Task: estimate the r²SCAN result for Er2MnC4 in P-1.
Answer: states at the Fermi level per eV per atom of its element (Er 5d) 0.21, states at the Fermi level per eV per atom of its element (Mn 3d) 0.58 and states at the Fermi level per eV per atom of its element (C 2p) 0.16

Task: estimate the r²SCAN result for Mg2AgGa2 in P4/mbm, #127.
Answer: volume 18.8 Å³ per atom

Q: What does r²SCAN give for Mg3CrRh4 in P4/mmm, #123?
A: The electrons per atom (filled shells, Cr 3d) is 4.8, the band centre from the Fermi level (filled shells, Cr 3d) is -2.23 eV, the electrons per atom (filled shells, Rh 4d) is 8.7 and the band centre from the Fermi level (filled shells, Rh 4d) is -2.20 eV.

Task: estimate the r²SCAN+U+rVV10 result for Cs3Ti2Br9 in Cmc21, #36.
Answer: magnetic moment 0.14 μB per atom

Q: What does r²SCAN give for ordered Hf0.875Zr0.125O2 in I-4m2, #119?
A: The distance to the next valence band is 0.00 eV.

Q: What does r²SCAN give for Ca3RhAu2 in Pnma?
A: The plasma frequency is 2.34 eV, the rms Fermi velocity is 3.17 ×10⁵ m/s, the resistivity times mean free path is 32.5 ×10⁻¹⁶ Ω m², the lowest plasma frequency is 2.20 eV, the highest plasma frequency is 2.55 eV and the resistivity times mean free path along best axis is 29.5 ×10⁻¹⁶ Ω m².

Task: estimate the r²SCAN result for Sc5RhAg4 in P4/mmm, #123.
Answer: width of hyperbolic range 0.00 eV and mean interband ε2 from 800 to 2500 nm 14

Q: What does r²SCAN+rVV10 shifted to the HSE06 gap give for K3HfS3 in C2/m, #12?
A: The refractive index at 589 nm (at 13° from a) is 1.22, the refractive index at 589 nm (along b) is 2.04 and the refractive index at 589 nm (at 24° from c) is 2.40.